Calculated properties

Crystal	Symmetry	Theory	Computed energy band gap [eV]
cesium potassium chloride (CsK3Cl4)	#221	HSE06 hybrid DFT	5.9